We ran transition-state theory on optB88-vdW//r2SCAN+rVV10 (no better than guessing on published processes) on the initial uptake of tetrakis(dimethylamido)hafnium after the inhibitor (dimethylamino)trimethylsilane (100 Pa; a layer with a one-molecule gap in each cell wherever it stays) on pristine W(110) against hydroxylated m-ZrO₂(-111) carrying 4.5 μ-OH per nm² (precursor at 10 Pa) (remark: r2SCAN+rVV10 missed its lab check on sticking probabilities; first steps on ideal surfaces, not a film's selectivity; this approach missed its lab check on selectivity; uptake on W(110) may be too high) and found that its log10 of the uptake selectivity for W(110) over ZrO₂ (ratio of rates) at 150 °C is 4.7.